First-principles data

Q: What does r2SCAN+rVV10 give for lead telluride (100) covered by barium cerate (010)?
A: The work of separation W_sep is 0.754 J/m2, the shortest distance across the interface is 2.33 Å and the interfacial dipole energy is -1.73 eV.

Task: estimate the r2SCAN+rVV10 result for R-3m HgIn(11-20) on Pm-3m Sc3InN(100).
Answer: work of separation W_sep 1.90 J/m2, shortest distance across the interface 2.88 Å and work function difference (HgIn minus Sc3InN) 0.664 eV

Task: estimate the r2SCAN+rVV10 result for rhodium trifluoride (01-12) covered by ZnPdF6(01-12).
Answer: work of separation W_sep 1.73 J/m2, shortest distance across the interface 1.97 Å and interfacial dipole energy -0.169 eV

Q: What does r2SCAN+rVV10 give for Fm-3m Pb(110) on Pbcm TlF(100) (remark: this method failed a lab check: work of separation)?
A: The work of separation W_sep is 0.324 J/m2.